Calculated properties

RaSbO2Cl(1 3 1) surface (Cmcm) | r²SCAN+rVV10 | E_surf: 0.55 J m-2
Na3AsS4 (sodium thioarsenate) (I-43m), (1 1 0) facet | r²SCAN | E_surf: 0.32 J m-2
MgTi2O4(01-12) surface (R3m) | r²SCAN | E_surf: 1.37 J m-2
pseudocubic Si3P4(1 0 0) surface (P-43m) | r²SCAN | E_surf: 0.77 J m-2
MgPt(1 1 1) surface (P213) | r²SCAN | E_surf: 1.41 J m-2
HfMn3(10-12) surface (P3m1) | r²SCAN | E_surf: 2.07 J m-2
CdGaSbS(0 1 0) surface (Pmn21) | r²SCAN+rVV10 | E_surf: 0.49 J m-2
Nb8Mn(3 3 2) surface (I4/mmm) | r²SCAN | E_surf: 2.49 J m-2
AgZnInTe3(1 5 0) surface (C2221) | r²SCAN+rVV10 | E_surf: 0.47 J m-2
Hf5CuSn3 (P63/mcm), (11-22) surface | r²SCAN | E_surf: 1.64 J m-2
DyThNi4(3 3 1) surface (F-43m), no spin | r²SCAN | E_surf: 1.38 J m-2
Mg3ZnS4 (Pmn21), (210) surface | r²SCAN | E_surf: 0.59 J m-2
CaCd2As2(0001) surface (P-3m1) | r²SCAN+rVV10 | E_surf: 0.67 J m-2
ordered ZnSnAs1.5P0.5(1 1 0) surface (C2) | r²SCAN+rVV10 (remark: may be polar) | E_surf: 0.96 J m-2
CuAu-I-type MnIr(2 0 1) surface | r²SCAN | E_surf: 2.62 J m-2
TlGaTe2 (thallium gallium telluride) (I4/mcm), (3 2 1) facet | r²SCAN+rVV10 | E_surf: 0.37 J m-2